DFT-PBEsol gives the (110) surface of tetragonal NbVFe2 in P4/mmm (3.9 Å slab) (remark: doubtful) a density of states within about 0.2 eV of the Fermi energy of 1.282 states/eV per atom, a spin polarisation of the electronic states near the Fermi level of -13.37 % and a maximum local spin moment of 1.092 μ_B.
DFT-PBEsol predicts that the (100) surface of tetragonal SrRu2Ge2 in I4/mmm (6.4 Å slab) has a density of states within about 0.2 eV of the Fermi energy of 0.720 states/eV per atom.
DFT (LDA) gives the (110) surface of tetragonal Ag2Cu7 in I4/mmm (5.8 Å slab) a density of states within about 0.2 eV of the Fermi energy of 0.289 states/eV per atom.
r2SCAN+rVV10 gives MnGaSi in I4/mmm a density of states within about 0.2 eV of the Fermi energy of 0.459 states/eV per atom.
DFT (LDA) predicts that the (11-20) surface of trigonal PdNiIn3 in P-3m1 (8.9 Å slab) has a density of states within about 0.2 eV of the Fermi energy of 0.423 states/eV per atom.
vdW-DF-cx predicts that an ultrathin sheet of monoclinic Hf2ZrTaSe8 in Pm (2 layers thick) has a density of states within about 0.2 eV of the Fermi energy of 0.316 states/eV per atom.
r2SCAN+SOC gives the (100) surface of TiIrAu in C2/m (13.1 Å film) a density of states within about 0.2 eV of the Fermi energy of 0.756 states/eV per atom.
DFT-PBEsol predicts that the (001) surface of orthorhombic AgSn2Bi in Cmcm (17.1 Å slab) has a density of states within about 0.2 eV of the Fermi energy of 0.478 states/eV per atom.